DFT results

formula; case; method; remark; Arrhenius parameter E_a of molecular desorption at 250 °C [eV]; log10 of the first-order rate constant for molecular desorption in s⁻¹ at 150 °C; log10 of the first-order rate constant for molecular desorption in s⁻¹ at 250 °C; log10 of the first-order rate constant for molecular desorption in s⁻¹ at 350 °C; log10 of the first-order rate constant for molecular desorption in s⁻¹ at 450 °C
a-SiO2 with a surface OH coverage of 4.1 per nm²; TaCl5 adsorbed, slab cell with a surface area of 1.45 nm²; transition-state theory on optB88-vdW//r2SCAN+rVV10; "not checked against measurements; one patch of a glass that a learned potential made; the slab has a lower form"; 1.09; 4.7; 7.2; 8.9; 10.0